Within r2SCAN ΔSCF on r2SCAN+rVV10 geometries, a surface Hf atom (bonded to 3 O and 4 F, and to I of the adsorbate; 2.3 Å below the adsorbate-free surface's top heavy atom) beside intact adsorbed HfI4 on fluorinated monoclinic HfO2(-111), with 18.3 F per nm² (coverage 0.76 per nm²) (remark: its lab check passed, but had no case like this; the surface is metastable, as it has a lower form; at best metastable, as a reacted form is lower; a bond of the surface opens; less sure for a transition metal in a compound) is found to have an initial-state contribution to the substrate-referenced hafnium 4f7/2 binding-energy shift of 0.89 eV.